[transition-state theory on rev-vdW-DF2//r2SCAN+rVV10] otherwise clean Si(001) 2×1 surface with one Ga atom in the nearest equivalent outermost-layer site not bonded to the site, reaction H* + H* → H2(g) (recombinative desorption) at neighbouring atoms of two dimers in one row (Si-H and Si-H), A = 2.36 nm² per surface cell (remark: r2SCAN+rVV10 missed its lab check on barriers; a bare dimer is flat rather than buckled in some state): log10 of the rate constant of crossing the barrier in s⁻¹ (400 °C) = -0.4, log10 of the rate constant of crossing the barrier in s⁻¹ (600 °C) = 2.9, log10 of the rate constant of crossing the barrier in s⁻¹ (800 °C) = 5.0, log10 of the rate constant of crossing the barrier in s⁻¹ (1000 °C) = 6.5
[r2SCAN+rVV10] amorphous SiO2 with 1.4 free OH per nm², etch step (*O)3Si(OH) + HF(g) → (*O)3SiF + H2O(g) (HF replacing OH), at the Si that starts bonded to O at 1.62, O at 1.63, O at 1.65 and O at 1.66 Å, whose 1.62 Å bond breaks, 1.45 nm² cell (remark: one patch of a glass that a learned potential made; one site of one small amorphous model; the surface is metastable, as it has a lower form): Si-F distance at the transition state (a bond that the reaction forms) = 1.92 Å, O-H distance at the transition state (a bond that the reaction forms) = 1.17 Å, F-H distance at the transition state (a bond that the reaction breaks) = 1.20 Å, Si-O distance at the transition state (a bond that the reaction breaks) = 1.78 Å, lower bound on the transition state's imaginary frequency = 681 cm-1
[binary-encounter-Bethe (BEB) theory on Hartree-Fock orbitals with an ωB97M-V threshold] gaseous SiF3I, name: trifluoroiodosilane (remark: not checked against measurements): total electron-impact ionization cross section at 100 eV = 9.10 Å², total electron-impact ionization cross section at 200 eV = 7.58 Å², total electron-impact ionization cross section at 500 eV = 4.68 Å², total electron-impact ionization cross section at 1000 eV = 2.90 Å²
[DFT (r2SCAN)] Si in P63/mmc, I3 (T2) stacking fault on (0001): expansion normal to the fault = -0.054 Å
[PBE0-D3(BJ)] gas-phase reaction Al(CH3CH(CH3)O)(N(CH3)2)2 → AlH(CH3CH(CH3)O)(N(CH3)2) + CH3NCH2: magnitude of the transition state's imaginary frequency = 536 cm-1, C-H distance in the transition state (breaking bond) = 1.774 Å, Al-N distance in the transition state (breaking bond) = 1.966 Å, Al-H distance in the transition state (forming bond) = 1.717 Å
[hybrid DFT (HSE06)] O on Se's site in free-standing monolayer GaSe: most stable charge with Fermi level in mid gap = 0.00 e, only stable charge = 0.00 e
[r2SCAN+rVV10//rev-vdW-DF2] the reaction PH2* → PH* + H* on Si-terminated PtSi(011) (axes b < a < c) (remark: not checked against measurements): reaction energy (each species adsorbed separately) = -0.31 eV
[RPBE] S at the Σ7 (321)[-111] symmetric tilt grain boundary in fcc Ir, one solute atom per 0.83 nm² (remark: only its sign in r2SCAN was checked against measurements): Rice-Wang change in the work of separation per solute atom (negative if embrittling) (solute at its most stable site on either fracture surface) = -2.97 eV
[PBEsol (partly with r2SCAN force constants) + T-matrix and Boltzmann transport] wurtzite aluminum nitride, Cᵢ, q = -2, defect density 1×10²⁰ cm⁻³, without phonon-carrier scattering, orientational average (remark: the same calculation in r2SCAN missed its lab check on dopants that give free carriers; the defect's scattering is probably a little low; from a small supercell, whose images affect the defect strongly): lattice thermal conductivity at 300 K (free paths limited by boundaries to 20 nm) = 25.3 W/(m K), lattice thermal conductivity at 300 K (free paths limited by boundaries to 100 nm) = 48.7 W/(m K), lattice thermal conductivity at 300 K (free paths limited by boundaries to 1000 nm) = 78.5 W/(m K)
[rev-vdW-DF2] surface decomposition of SiBrCl* to SiBr* + Cl* on the Si termination of tetragonal-phase WSi₂(112): Cl-Si distance in the transition state (breaking bond) = 2.30 Å, magnitude of the transition state's imaginary frequency (rigid slab) = 68 cm-1, net Bader charge on the adsorbate in the transition state = -0.37 e, zero-point correction to the forward barrier = -0.02 eV
[rev-vdW-DF2] CH₂NH on N-terminated ε-TaN(101̄1): zero-point energy change on adsorption = 0.07 eV, net Bader charge on the adsorbate = -0.92 e, work function change on adsorption (one adsorbate per 1.12 nm²) = -0.32 eV, highest harmonic wavenumber of the adsorbate = 3387 cm-1
[HSE06 (relaxed in HSE06)] V_O in amorphous In-Ga-Zn-O (In:Ga:Zn = 1:1:4 at. ratio), sample-averaged value (remark: a learned potential made the glass; not checked against measurements): long-range migration barrier from the deepest site (charge +2) = 1.58 eV